Simulation summary

With HSE06 hybrid DFT, we obtain for AgCuGa2Se2Te2 [C2] a formation energy from the elements of -0.49 eV atom⁻¹.
Calculations on the Mo-W-Al compound MoWAl10 [P312, #149] (1 + 1 superlattice) with mBEEF yield a formation energy from the elements of -0.23 eV atom⁻¹.
With r2SCAN meta-GGA, we obtain for Cd3 Hg3 S4 Se2 [P1, #1] (1 + 1 superlattice) an average distance between Cd and its 4 nearest neighbours of 2.587 angstrom.
Calculations on Al1 Co2 Cu2 Ga1 Ru2 [P4mm, #99] (1 + 1 superlattice) with HSE06 hybrid DFT (remark: doubtful) yield a formation energy from the elements of -0.11 eV atom⁻¹.
Calculations on the Ta-Ga compound Ta3Ga [Cmcm, #63] with r2SCAN meta-GGA (remark: doubtful: two programs disagree under PBEsol) yield an extinction coefficient at 589 nm of 3.442 and an extinction coefficient at 193 nm of 2.549.
Calculations on As1 B2 P1 [P-4m2, #115] (3 + 3 superlattice) with MGGAC yield a hole conductivity effective mass (directional harmonic mean) of 0.273 mₑ and a median of the optical transition energies of 6.769 eV.
With HSE06 hybrid DFT, we obtain for the cesium nickel rhodium sulfide Cs2NiRhS4 [P2/m, #10] (1 + 1 superlattice) a magnetization M of 0.12 μ_B/atom.
With DFT (PBEsol), we obtain for Ag1 Al1 Ga1 Hg1 O4 [P3m1, #156] (1 + 1 superlattice) an average DOS within approximately ±0.4 eV of the Fermi level of 0.299 states/eV per atom.
Calculations on the Nb-W compound NbW3 [Immm, #71] with DFT (PBEsol) yield an average DOS within approximately ±0.4 eV of the Fermi level of 0.417 states/eV per atom, a Voigt–Reuss–Hill shear modulus of 129.2 GPa, a Young's modulus (Voigt–Reuss–Hill average) of 336.9 GPa, a Hill-averaged Poisson ratio of 0.304, a longitudinal acoustic velocity (polycrystalline average) of 5.246 km/s and a polycrystalline transverse sound velocity of 2.785 km/s.
Calculations on Ag1 Cd1 Cu1 S4 Sn1 [I-4, #82] with MACE-MPA-0 (machine-learned potential) yield a bulk elastic modulus of 53 GPa.
Calculations on 1T-HfTe2 [P-3m1] with RPA@PBEsol (remark: doubtful: it includes the strain energy of another functional's geometry) yield a formation energy from the elements of -0.90 eV atom⁻¹.
Calculations on the Ir-Pb compound IrPb2 [Fm-3m, #225] with DFT-LDA yield an average DOS within approximately ±0.4 eV of the Fermi level of 0.484 states/eV per atom.
Calculations on the La-Y-Os compound LaYOs4 [Pmma, #51] (2 + 2 superlattice) with HSE06 hybrid DFT yield an average DOS within approximately ±0.4 eV of the Fermi level of 0.682 states/eV per atom.
With DFT (PBEsol), we obtain for the Mn-Fe-Al-Ga compound Mn4Fe2AlGa [Pmmm, #47] (1 + 1 superlattice) a volumetric mass density of 7.680 g cm⁻³, a mean NN distance of 2.473 angstrom, a lattice parameter a of 3.107 angstrom, a unit cell dimension b of 3.860 angstrom, a lattice parameter c of 7.719 angstrom and an average distance between Ga and its 12 nearest neighbours of 2.561 angstrom.
Calculations on an ultrathin sheet of S1 Sb2 Se2 with DFT-LDA yield an IP of 5.41 eV.
With r2SCAN+rVV10, we obtain for the cesium manganese cadmium bromide Cs2MnCdBr6 [P-6m2, #187] (2 + 2 superlattice) (remark: not the ground state) a V/N of 32.7 Å3/atom.